{"compound": "AlAs3Ga3N", "space_group": "Cm, no. 8", "method": "SevenNet-0 (machine-learned potential)", "mixing enthalpy with respect to I-42m Ga4NAs3 and I-42m Al4NAs3 [meV/atom]": -5.725}